Simulation summary

LuGaO₃ (space group #161) by PBEsol → formation energy from the elements -2.85 eV atom⁻¹
AlGaAs₂ (space group #8) by PBE+D3(BJ) (remark: doubtful: it includes the strain energy of another functional's geometry) → formation energy from the elements -0.36 eV atom⁻¹
rock salt tantalum(IV) carbide by PET-OMAD-S (machine-learned potential) → formation energy from the elements -0.69 eV atom⁻¹; vs expt.: formation enthalpy -34.1 kcal/mol, or -0.739 eV/atom (298.15 K)
W₂MoS₆ (space group #8), isolated sheet, 1 layer by PBE+D3(BJ) → formation energy from the elements -0.89 eV atom⁻¹
L10 CoPt (space group P4/mmm) by PBE → formation energy from the elements -0.09 eV atom⁻¹
RbAuCl₃ (space group #12) by r2SCAN → formation energy from the elements -1.21 eV atom⁻¹
Sr₃ZrHfTiO₉ (space group #38) by r2SCAN → formation energy from the elements -3.60 eV atom⁻¹
CaNiPI (space group R3m) by PBE (remark: doubtful: it includes the strain energy of another functional's geometry) → formation energy from the elements -0.75 eV atom⁻¹
FeCoNi₂ (space group #25) by PET-OMat-S (machine-learned potential) → formation energy from the elements -0.02 eV atom⁻¹
WRuO₄ (space group #113) by r2SCAN → formation energy from the elements -1.77 eV atom⁻¹
carborundum (space group #40) by AM05 (remark: doubtful: it includes the strain energy of another functional's geometry) → formation energy from the elements 0.72 eV atom⁻¹; vs expt.: SiC (cubic, beta, F-43m): formation enthalpy -65.3 kJ/mol (298.15 K)
In₄GaAs₂Sb₃ (space group #8) by PBEsol → formation energy from the elements -0.12 eV atom⁻¹
Si₂CGe (space group #122) by MACE-MPA-0 (machine-learned potential) → formation energy from the elements 0.20 eV atom⁻¹
InCu3O2 (space group P2) by PBE → formation energy from the elements -0.44 eV atom⁻¹
WZrTe₄ (space group #31) by r2SCAN+D3(BJ)+SOC (remark: doubtful: it includes the strain energy of another functional's geometry) → formation energy from the elements -0.39 eV atom⁻¹
LiGeTaO₅ (space group #15) by LDA (remark: doubtful: it includes the strain energy of another functional's geometry) → formation energy from the elements -2.59 eV atom⁻¹
GeSiO4 (space group C2221) by PBE (remark: doubtful: it includes the strain energy of another functional's geometry) → formation energy from the elements -2.10 eV atom⁻¹
RuRh₃ (space group #44) by LAK (remark: doubtful: it includes the strain energy of another functional's geometry) → formation energy from the elements 0.06 eV atom⁻¹
InGaN₂ (space group #8) by PET-MAD-S 1.6+D3(BJ) (machine-learned potential) → formation energy from the elements -0.42 eV atom⁻¹
ScFeCl₆, isolated sheet by PBE → formation energy from the elements -1.44 eV atom⁻¹
Ge₂STe (space group #8) by LDA (remark: doubtful: it includes the strain energy of another functional's geometry) → formation energy from the elements -0.20 eV atom⁻¹
GaVC₂ (space group #186) by r2SCAN (remark: doubtful: it includes the strain energy of another functional's geometry) → formation energy from the elements 0.26 eV atom⁻¹
Ti₂CN (space group #166) by PBEsol (remark: doubtful: it includes the strain energy of another functional's geometry) → formation energy from the elements -1.60 eV atom⁻¹
PtPdTe₄ (space group #14) by r2SCAN → formation energy from the elements -0.28 eV atom⁻¹
Sr₂ZrSnO₆ (space group #87) by SCAN → formation energy from the elements -3.11 eV atom⁻¹
CSi₇ (space group #160) by LDA (remark: doubtful: it includes the strain energy of another functional's geometry) → formation energy from the elements 0.24 eV atom⁻¹
PdSeS (space group #29) by rev-vdW-DF2 → formation energy from the elements -0.31 eV atom⁻¹
calcium triphosphide (space group #12) by LDA (remark: doubtful: it includes the strain energy of another functional's geometry) → formation energy from the elements -0.69 eV atom⁻¹
Zr2AlN3 (space group I4/mmm) by PBEsol → formation energy from the elements -1.61 eV atom⁻¹
BiSbS₂I₂ (space group #26) by PBEsol+D3(BJ) → formation energy from the elements -0.76 eV atom⁻¹
ScGaO₃ (space group #148) by SevenNet-0 (machine-learned potential) → formation energy from the elements -2.69 eV atom⁻¹
MgHf2N3I (space group P4/mmm) by LDA (remark: doubtful: it includes the strain energy of another functional's geometry) → formation energy from the elements -1.80 eV atom⁻¹